Calculated properties

PET-OMat-S+D3(BJ) (machine-learned potential) run on ZnIn₂SnN₄ (zinc indium tin nitride) (space group #82), applied [100]–[001] shear of +4.5% finished: strain energy Es = 8.169 meV atom⁻¹, τ = 3.952 GPa
PET-OMat-S (machine-learned potential) run on RhAl3S6 (space group R-3), +1.6% uniaxial strain along [0001], other dimensions held finished: strain energy Es = 1.822 meV atom⁻¹, uniaxial normal stress (compression negative) = 1.909 GPa
MACE-MPA-0 (machine-learned potential) run on CuPt-ordered In₀.₅Al₀.₅P (space group #160), uniaxial strain ∥ [0001]: +1% finished: strain energy Es = 0.961 meV atom⁻¹, uniaxial normal stress (compression negative) = 1.309 GPa
MACE-MPA-0 (machine-learned potential) run on ε-Ag₃Sn, (001) biaxial strain, ε = -1% finished: strain energy Es = 0.940 meV atom⁻¹, half-trace of the in-plane stress tensor (compression negative) = -0.784 GPa
MS1 run on PbSnS2 (space group R-3m), +1% biaxial strain in the (0001) plane finished: strain energy Es = 1.210 meV atom⁻¹, half-trace of the in-plane stress tensor (compression negative) = 0.818 GPa
AM05 run on La4Se3O4 (space group Amm2), -0.8% biaxial strain in the (010) plane finished: strain energy Es = 1.326 meV atom⁻¹, half-trace of the in-plane stress tensor (compression negative) = -1.189 GPa
r2SCAN meta-GGA run on B6Sb5P (space group P31m), +4.5% shear strain between [11-20] and [0001] finished: strain energy Es = 8.986 meV atom⁻¹, τ = 3.799 GPa
SevenNet-l3i5+D3(BJ) (machine-learned potential) run on FeGeK₂Te₄ (space group #121), under uniaxial strain of +1% in the [001] direction, other dimensions fixed finished: strain energy Es = 0.390 meV atom⁻¹, uniaxial normal stress (compression negative) = 0.406 GPa
r2SCAN meta-GGA run on HgTe (mercury telluride) (space group #136), (001) biaxial strain, ε = +1.5% finished: strain energy Es = 2.541 meV atom⁻¹, half-trace of the in-plane stress tensor (compression negative) = 0.722 GPa
r2SCAN meta-GGA run on BrCl₃Fr₆H₂ (space group #8), (100) biaxial strain, ε = +1.5% finished: strain energy Es = 0.688 meV atom⁻¹, half-trace of the in-plane stress tensor (compression negative) = 0.174 GPa
GGA-PBEsol run on KS₂Sb (space group #15), uniaxial strain ∥ [010]: +1.5% finished: strain energy Es = 0.261 meV atom⁻¹, uniaxial normal stress (compression negative) = 0.195 GPa
SevenNet-l3i5 (machine-learned potential) run on GdScO3 (space group Pnma), +3% uniaxial strain along [100] finished: strain energy Es = 7.419 meV atom⁻¹, uniaxial normal stress (compression negative) = 6.217 GPa
GGA-PBEsol run on ordered Sn₀.₅Ge₀.₅S₀.₅Te₀.₅ (space group #6), (100) biaxial strain, ε = +0.5% finished: strain energy Es = 0.294 meV atom⁻¹, half-trace of the in-plane stress tensor (compression negative) = 0.347 GPa
PET-MAD-S 1.6+D3(BJ) (machine-learned potential) run on cubic O₂Th, uniaxial strain ∥ [111]: -2.25% finished: strain energy Es = 3.393 meV atom⁻¹, uniaxial normal stress (compression negative) = -3.069 GPa
PET-OMat-S (machine-learned potential) run on intermetallic VCo₃Al₂ (space group #123), under uniaxial strain of +2.4% in the [001] direction, other dimensions fixed finished: strain energy Es = 5.156 meV atom⁻¹, uniaxial normal stress (compression negative) = 5.590 GPa
LAK run on intermetallic MgAlIn₂ (space group #119), ε_biax = +3% in the (001) plane, all other strains zero (remark: doubtful) finished: strain energy Es = 11.54 meV atom⁻¹